compound, symmetry, system, functional, remark, net magnetization [Bohr magnetons per atom]
MnRhCoSi, F-43m, -, HSE06, -, 1.3
Fe4Pt4Ni (100) surface, I4/mmm, thickness t = 12.1 Å, HISS, -, 1.7
FeCo6Ni2, -, "(001) surface slab, approximately 10 Å thick, indexed in the ordered unit cell, with Pt on the outermost Co sites", MS-PBEl, -, 1.3
CrSCl, P3m1, -, rVV10, -, 1.0
NpPd2Ge2 (100) surface, I4/mmm, thickness t = 4.1 Å, HSE06, -, 0.8
Mn4VFeGe2N2, I422, -, r²SCAN, doubtful, 1.3
Fe3Al5, P4/mmm, "(110) surface, 4.1 Å film", r²SCAN, -, 0.8
Hf5Fe4Zn (110) surface, P4/mmm, thickness t = 6.6 Å, HSE06, -, 0.3
Hf2FeCu, Fm-3m, -, r²SCAN, -, 0.1
Co6BGe2, P-62m, -, r²SCAN, -, 0.8
CrMnCoSi (110) surface, F-43m, thickness t = 7.9 Å, BEEF-vdW, doubtful, 0.4
Pt4CoNi3Ga4, P-1, -, HSE06, -, 0.3
CaRuO3, Pnma, "(001) surface, 7.9 Å film", HSE06, -, 0.4
Co6Ni3Cu (110) surface, Amm2, thickness t = 7.6 Å, HSEsol, -, 1.5
Rh2CoAl3 (110) surface, P4/mmm, thickness t = 8.3 Å, LDA (VWN), -, 0.0
SrMnNiGe2 (100) surface, I-4m2, thickness t = 8.3 Å, HSE06, -, 0.7
MnPtCuAl, -, "(110) surface slab, film thickness ~11 Å", r²SCAN, -, 1.0
Fe3B4 (010) surface, Immm, thickness t = 7.4 Å, r²SCAN, -, 0.7
VNbO4 (110) surface, C2/m, thickness t = 3.7 Å, r2SCAN+D3(BJ)-ATM, -, 0.3
SrCoNi2 (11-20) surface, R-3m, thickness t = 6.0 Å, r²SCAN, -, 0.8
Ti2C, -, "(100) surface slab, thickness ~10 Å, Zr replacing the outermost Ti atoms", HSE06, -, 0.1
FeIr2Rh, I4/mmm, -, TM, -, 0.8
AmP (110) surface, Fm-3m, thickness t = 8.0 Å, r²SCAN, -, 3.0
Mn3FeNi2, P4/mmm, "(110) surface, 4.0 Å film", r²SCAN, -, 2.7
USb, Fm-3m, -, LDA, -, 1.2
ScCrO4 (110) surface, I41/amd, thickness t = 4.8 Å, GGA-PBEsol, -, 0.2
Fe6AlSi5 (001) surface, Immm, thickness t = 5.8 Å, LDA, -, 0.3
MnPd4Cu4 (100) surface, I4/mmm, thickness t = 7.9 Å, LDA, -, 0.5
Mn3V3Si2, Pn-3m, -, r2SCAN-L, doubtful, 0.3
Co3CuAl4 (110) surface, P2/m, thickness t = 4.6 Å, r2SCAN+rVV10, -, 0.3
O'3-NaNiO2 (100) surface, C2/m, thickness t = 5.0 Å, GGA-PBEsol, -, 0.2
Co4Rh2Ni5, P1, -, HSE06, -, 1.3